DFT results

Task: estimate the HSE06 result for neutral interstitial H (H$_{\mathrm{i}}$) in orthorhombic Zr$_3$AlO (space group Cmcm) (cell size N$_{atoms}$ = 30).
Answer: density of states within about 0.4 eV of the Fermi level 0.418 states/eV per atom

Task: estimate the HSE06 result for the (010) surface of BaMnF4 (space group Cmc21) (22.6 Å film) (remark: not the ground state).
Answer: surface energy 0.32 J/m²

Q: What does r2SCAN give for the (010) surface of monoclinic In$_5$N$_2$AsSb$_2$ (space group Cm) (t$_{film}$ = 4.0 Å)?
A: The mean distance to the nearest neighbour is 2.270 Å, the distance between the film's outermost nuclei is 3.888 Å and the shortest distance between two atoms is 2.061 Å.

Task: estimate the rVV10 result for a sheet of Tl2ReBr6 (space group C2/m) (2 layers) (remark: not the ground state).
Answer: ionization potential 5.72 eV

Q: What does r2SCAN+rVV10 give for a sheet of CrAlSe3 (space group P21/m) (2 layers)?
A: The mean distance to the nearest neighbour is 2.401 Å, the height between the outermost atoms is 17.32 Å and the mean spacing of the layers is 10.09 Å.

Task: estimate the PET-OMat-S (machine-learned potential) result for cubic TiPd$_2$In (space group Fm$\bar{3}$m).
Answer: volume 16.8 Å³ per atom

Task: estimate the LDA result for triclinic ZnHg$_2$Se$_3$ (space group P1) (remark: doubtful: it includes the strain energy of another functional's geometry).
Answer: energy of mixing from HgSe and ZnSe in the P3221 structure 7.608 meV/atom

Task: estimate the HSE06 result for triclinic Pd$_4$AlGaS$_6$ (space group P1) (remark: doubtful).
Answer: calculated band gap 0.29 eV

Q: What does HISS give for the (001) surface of Co2Pt3Ni4 (space group C2/m) (11.1 Å film)?
A: The net moment is 1.06 μB per atom.

Task: estimate the PBEsol+SOC result for the (100) surface of tetragonal Sc$_4$FeCo$_3$ (space group I4/mmm) (t$_{film}$ = 4.3 Å).
Answer: net moment 0.34 μB per atom

Task: estimate the HSE06 result for monoclinic SrMoO$_4$ (space group P2$_1$/c).
Answer: lattice constant a 7.150 Å, lattice constant b 7.551 Å, lattice constant c 8.785 Å, density 4.335 g/cm³, mean distance to the nearest neighbour 1.885 Å and β of the conventional cell 126.9 °
Experimentally, SrMoO4 (scheelite, I41/a) has a density of 4.662 g/cm³.

Task: estimate the mBEEF result for the (001) surface of B1 YS (t$_{film}$ = 8.2 Å) (remark: doubtful).
Answer: work function 2.25 eV

Task: estimate the PBEsol result for monoclinic BaCuCrTe$_3$ (space group P2$_1$/m).
Answer: net moment 0.49 μB per atom

Task: estimate the PBEsol result for Rh replacing Cd (Rh$_{\mathrm{Cd}}$) in Sr2PbO4-type Cd$_2$SnO$_4$ (1 of 8 replaced) (remark: doubtful: the moment doesn't fit the electron count, so bands are partly filled on this k-mesh).
Answer: net spin moment of the cell 2.686 μB and largest spin moment on one atom 1.796 μB

Q: What does r2SCAN give for Ge substituting for Ga in AgGaTe2 (space group I-42d) (1 in 8)?
A: The lattice constant a is 6.377 Å, the lattice constant c is 12.19 Å, the mean distance from the doped site to its 4 nearest neighbours is 2.748 Å and the change in volume per atom is 0.927 %.

Q: What does r2SCAN give for the (110) surface of monoclinic BaRu$_2$O$_8$ (space group C2/m) (t$_{film}$ = 14.1 Å)?
A: The density of states within about 0.2 eV of the Fermi level is 0.495 states/eV per atom, the spin polarisation near the Fermi level is 99.53 % and the largest spin moment on one atom is 0.485 μB.